Compound, Symmetry, Case, Theory, Remark, Result
Pd4Ag, Immm, "(001)-oriented surface, 13.8 Å film", N12, -, work function φ 4.70 eV
Zr3Se4Te2, -, 2D slab, HISS, doubtful, CBM depth below vacuum 4.87 eV
WMo3Se7Te, Pm, "neutral point defect V(Mo) (next to 6 Se), 24-atom cell", DFT-PBEsol, -, largest atomic spin magnetic moment 0.000 μ_B
Ga6AlAs6Sb, R3m, -, HISS+SOC, -, calculated width of the largest electronic gap close to E_F 0.520 eV; calculated E_gap (HOMO-LUMO) 0.520 eV
Sc2Ga2GeO8, C2/m, -, hybrid DFT (HSE06), -, calculated width of the largest electronic gap close to E_F 4.833 eV; calculated E_gap (HOMO-LUMO) 4.833 eV
ordered CdS0.25Te0.75, Pmm2, "point defect Sb(Te) (site 2 of 2), 1 in 12", r²SCAN+rVV10, doubtful, substitutional energy 1.76 eV
ordered Sr2.5Ca0.5Zn2, P4/mmm, "(110)-oriented surface, 5.4 Å film", hybrid DFT (HSE06), doubtful: it includes the strain energy of another functional's geometry, specific surface energy 0.46 J m⁻²
Fe3S, I-4, -, HISS, -, DOS within ~0.4 eV of E_F 0.174 states/eV per atom; spin polarisation near the Fermi level -76.16 %; largest atomic spin magnetic moment 3.012 μ_B
GdCu, Pm-3m, "(110)-oriented surface, 12.2 Å film", HSEsol, doubtful: it includes the strain energy of another functional's geometry, specific surface energy 1.10 J m⁻²
CdZn2S2Se, Cm, "neutral point defect O(i), 36-atom cell", HISS, -, calculated width of the largest electronic gap close to E_F 2.906 eV; calculated E_gap (HOMO-LUMO) 2.906 eV
KTlCl2, R-3m, "neutral K vacancy, 28-atom cell", r²SCAN+rVV10, -, total magnetic moment per cell 1 μ_B; largest atomic spin magnetic moment 0.072 μ_B
β-PtO2, -, "neutral point defect V(Pt), 24-atom cell", DFT (LDA), "doubtful: the moment doesn't fit the electron count, so bands are partly filled on this k-mesh", calculated E_gap (HOMO-LUMO) 0.000 eV
BaAuZn2Ge, I4mm, "point defect Ag(Au), 1 in 5", r²SCAN+SOC, -, DOS within ~0.4 eV of E_F 0.359 states/eV per atom
ordered Ga0.5Al0.5Sb, I-42d, "(110)-oriented surface, 4.3 Å film", hybrid DFT (HSE06), -, CBM depth below vacuum 3.60 eV
SrLaIr4Ge4, P4/mmm, "neutral point defect V(Ge) (site 1 of 2), 30-atom cell, from the pure elements", vdW-DF2, doubtful: it includes the strain energy of another functional's geometry, ΔE_f 0.72 eV
Pt2Si, P31m, "point defect Mg(Si) (site 1 of 2), 1 in 9", MS-B86bl, -, DOS within ~0.4 eV of E_F 0.301 states/eV per atom
Zr2TiTe6, -, "neutral point defect Zr(Te) (next to 2 Ti and 1 Zr) in a sheet, 27-atom cell, from the pure elements", r²SCAN+SOC, doubtful: it includes the strain energy of another functional's geometry, ΔE_f 2.68 eV
rocksalt SnAs, -, "neutral point defect V(Sn), 32-atom cell, Sn-rich", DFT (r2SCAN), doubtful, ΔE_f 1.19 eV
Ba4Bi2O, I4mm, "(100) surface, 5.2 Å film", PBEsol+D3(BJ), doubtful: it includes the strain energy of another functional's geometry, specific surface energy 0.74 J m⁻²
Cd25Fe2S27, R3m, far pair, hybrid DFT (HSE06), -, total magnetic moment per cell 8 μ_B; largest atomic spin magnetic moment 3.583 μ_B
InAl3As3Bi, Cm, -, DFT-PBEsol, -, mean atomic volume 26.3 Å³/atom
Pd7BiTe2, I4/mmm, -, DFT-PBEsol, -, lowest Γ-point phonon frequency excluding acoustic modes (imaginary reported as negative) 39.88 cm^-1
MnAl6Si2, P-62m, -, BEEF-vdW, -, DOS within ~0.2 eV of E_F 0.323 states/eV per atom
K3Ag3Sb2, R-3m, -, hybrid DFT (HSE06), -, calculated bandgap energy 1.79 eV